Hf substituting for Nb in A15 Nb3Si (Pm-3n) (1 in 24) was studied in r²SCAN+D3(BJ), where its electronic density of states near the Fermi level (within about 0.4 eV) equals 1.005 states/eV per atom. Vanadium-site manganese (Mn<sub>V</sub>) in VNbP (#157) (sublattice concentration 1/9) was studied in DFT-LDA, where its electronic density of states near the Fermi level (within about 0.4 eV) equals 0.620 states/eV per atom. Within optPBE-vdW, manganese-site copper (Cu<sub>Mn</sub>) (4-fold site) in NiMn<sub>5</sub>S<sub>8</sub> (#119) (sublattice concentration 1/10) is found to have an electronic density of states near the Fermi level (within about 0.4 eV) of 0.521 states/eV per atom, a spin polarization near the Fermi level of -36.19 %, a M<sub>tot</sub> per cell of 15.59 μ_B and a maximum atom-resolved spin moment of 3.222 μ_B. A neutral aluminum-on-nickel antisite (Al<sub>Ni</sub>) (next to 8 Al, 5 Ni and 1 Ru) in Al<sub>6</sub>Ni<sub>3</sub>CoRu<sub>2</sub> (#99) (48 atoms per supercell) was studied in r²SCAN, where its electronic density of states near the Fermi level (within about 0.4 eV) equals 0.405 states/eV per atom. Within TASK, a neutral sulfur vacancy defect (Vac<sub>S</sub>) (site 3 of 4) in WNb<sub>2</sub>TaS<sub>8</sub> (#44) (24 atoms per supercell) is found to have an electronic density of states near the Fermi level (within about 0.4 eV) of 0.353 states/eV per atom. Pt substituting for V in paramontroseite VO2 (Pnma) (1 in 8) was studied in GGA-PBEsol, where its electronic density of states near the Fermi level (within about 0.4 eV) equals 0.503 states/eV per atom, its spin polarization near the Fermi level equals 77.76 %, its M<sub>tot</sub> per cell equals 6.999 μ_B and its maximum atom-resolved spin moment equals 0.932 μ_B. Within GGA-PBEsol, Ga<sub>2</sub>AuLa (#12) is found to have an electronic density of states near the Fermi level (within about 0.4 eV) of 0.468 states/eV per atom. Nb<sub>3</sub>Ti<sub>3</sub>Ge<sub>4</sub> (#38) was studied in DFT-LDA, where its electronic density of states near the Fermi level (within about 0.4 eV) equals 0.476 states/eV per atom.